We ran r²SCAN+SOC on Sn_Al (site 1 of 2) in orthorhombic Ga₃Al₄P₇ (gallium aluminum phosphide) in Imm2 (1/8 substitution) and found that its substitution energy is 2.46 eV.
When Ga_Sn in monoclinic Li₂SnGeS₄ in Cm (1/4 substitution) is calculated with DFT-HSE06 (remark: doubtful: a hybrid seldom loses a moment, so this one has probably kept a false state from its start), the calculated largest eigenvalue gap in the neighborhood of the Fermi level is 1.314 eV, the calculated energy of the lowest unoccupied state relative to the highest occupied state is 0.000 eV, the total magnetization of the cell is 0.000 μB and the largest atomic spin magnetic moment is 0.000 μB.